Formula & System & Method & Remark & Defect formation energy [eV] \\
\hline
TaS2 & neutral Ta vacancy in a sheet, 36-atom cell, S-rich & DFT-LDA & doubtful & 0.80 \\